Simulation summary

RPBE at r2SCAN's lattice gives B on Ga's site next to In on Ga's site in wurtzite GaN [P63mc] (charge 0, C1 symmetry) (remark: the defect has a further local mode, which wasn't calculated) an average distance between the defect B atom and 3 neighboring N atoms of 1.638 angstrom.